DFT results

r²SCAN+rVV10 gives the polar Pca2₁ phase of Hf0.5Zr0.5O2 with 6.25 cat.% Ba and 6.25 cat.% W (stress-free, one quasi-random Hf14Zr14Ba2W2O64 cell) a direction-averaged clamped-strain static permittivity of 29.2, an ε11^S (static, a = long axis) of 23.3, an εb at fixed strain (static) of 32.2 and a static dielectric constant along the polar c axis at fixed strain of 32.1.
HSE06 gives tetragonal (P42/nmc) HfO2 with N on 1.56% of the anion sites and H on 1.56% of the anion sites (stress-free, Hf32O62NH cell) (remark: the same calculation in r2SCAN+rVV10 missed its lab check; functionals disagree widely) a direction-averaged clamped-strain static permittivity of 90.0, a smallest principal value of εr^S (static) of 17.7, a second-largest principal static permittivity at constant strain of 114.4 and a largest principal static dielectric constant at fixed strain of 138.0.
harmonic transition-state theory on optB88-vdW//rev-vdW-DF2 gives the dissociation of adsorbed Co(CO)3(NO) into adsorbed Co(CO)2(NO) and CO on the Co/Si-terminated CoSi(100) surface bearing 6.8 Cl atoms per nm² (1.17 nm² cell) (remark: the same calculation in rev-vdW-DF2 missed its lab check on clean surfaces' barriers; the surface itself rearranges; a bond is so stretched that an adsorbate may be little more than its pieces; the layer rearranges into a higher form than its reference, and a lower one may exist; may be too fast, as any rise to the separated fragments isn't counted) a log10(k1/s⁻¹), forward step, T = 200 °C of 2.2, a log10(k1/s⁻¹), forward step, T = 300 °C of 4.3 and a log10(k1/s⁻¹), forward step, T = 400 °C of 5.8.
r²SCAN molecular dynamics gives the O primary knock-on atom (PKA) in IGZO (layered, Ga/Zn-ordered structure, axes b < a < c, bonded to 3 In and 1 Zn, 182-atom cell at 0 K, kicked about 3° off [001], 60° from pointing at a bonded neighbour, on a line that passes 1.7 Å from the Zn atom 4.1 Å ahead) (remark: this method missed its lab check in oxides; may be off, as a trajectory didn't conserve energy well) a threshold displacement energy for any permanent damage of 13.7 eV and a displacement threshold energy Ed for creating a Frenkel pair of any atom of 13.7 eV.
r²SCAN+rVV10 gives the band of the symmetric C-H stretch of CH3 bonded to N (2 modes per cell) at the reacting site before the step SiMe3* → SiMe2* + Me* (earlier: SiMe3(NMe2) dissociates at its bond to NMe2) on Al(111) with no preadsorbed species (1.1 nm² cell) (remark: not checked against measurements) an IR intensity per cell with the field normal to the surface of 9.4 km/mol.
harmonic transition-state theory on r²SCAN+rVV10//rev-vdW-DF2 gives the reaction SiH3N(CH3)2* → N(CH3)2* + SiH3* on Si-terminated C54-TiSi2(111) precovered with 4.4 CH3CH(CH3)O per nm² (1.36 nm² cell) (remark: the same calculation in rev-vdW-DF2 missed its lab check on clean surfaces' barriers; the surface itself rearranges; the layer rearranges into a lower form than its reference; an adsorbed state may be short-lived; it may split as it lands; the layer has a lower arrangement that the search missed; counts from the reactant's rearranged layer; the top may be too high, as its layer is in a higher form than the reactant's; the search may have missed a lower arrangement of the layer; may be too fast, as any rise to the separated fragments isn't counted) a log10(k1/s⁻¹), forward step, T = 200 °C of -21.9, a log10(k1/s⁻¹), forward step, T = 300 °C of -16.4 and a log10(k1/s⁻¹), forward step, T = 400 °C of -12.5.
LAK on r²SCAN geometries gives a Ga atom (bonded to 5 O; 3.26 Å from the defect) at an O vacancy holding two H (charge 0; as two H on metals; the missing O was bonded to 3 Ga; nearest metals Ga at 1.8 Å, Ga at 2.1 Å, Ga at 2.2 Å, Ga at 3.1 Å and Zn at 3.4 Å) in amorphous Ga-Zn oxide (Ga:Zn = 5:1) (remark: such values missed their lab check; a learned potential made the glass) a ⁷¹Ga quadrupolar coupling constant C_Q of -13.0 MHz.
r²SCAN gives an O atom (bonded to 2 In and 1 Zn; 3.08 Å from the defect) at an O vacancy (charge +2; the missing O was bonded to 2 In and 2 Zn; nearest metals Zn at 2.4 Å, In at 2.6 Å, Zn at 2.6 Å, In at 2.7 Å and In at 3.3 Å) in In-Ga-Zn oxide (amorphous, 5:1:3 metal atomic ratio) (remark: not checked against measurements; a learned potential made the glass; includes a lasting rearrangement of the glass; without the cell's charged background, about 0.2 eV higher per unit of positive charge; with the core hole its sign may differ) an O 1s binding energy shift in the initial-state approximation, relative to the O mean in the pristine film of 0.19 eV and an initial-state O 1s core-level shift (CLS) from the same atom's binding energy in the pristine structure of 0.07 eV.